Computed values

Pd20Te7(01-12)/Cu2MgSiS4(010) junction / r²SCAN+rVV10 (remark: this method failed a lab check: work of separation) / work of separation W_sep: 0.920 J/m2
SrNiF6(10-10)/barium triselenide (100) junction / r²SCAN+rVV10 / work of separation W_sep: 0.906 J/m2 / closest atomic contact across the interface: 2.57 Å / interface dipole: 2.12 eV
GaP0.3125As0.6875/Al0.4375Ga0.5625As0.75P0.25 grown on In0.5625Ga0.4375P(001) / HSE06 with spin–orbit coupling / conduction-band edge of the second layer above that of the first layer: 0.125 eV / valence-band edge of the first layer above that of the second layer: 0.252 eV / calculated E_g(first layer): 1.45 eV / calculated E_g(second layer): 1.83 eV
GaSb/InAs0.9375Sb0.0625 on Al0.0625Ga0.9375Sb(110) / HSE06 with spin–orbit coupling / conduction-band edge of the second layer above that of the first layer: -0.906 eV / valence-band edge of the first layer above that of the second layer: 0.529 eV / calculated E_g(first layer): 0.585 eV / calculated E_g(second layer): 0.207 eV